First-principles data

Q: What does r²SCAN give for orthorhombic Ti5Al2Sn (space group Fmmm)?
A: The ΔE_f is -0.4 eV atom⁻¹.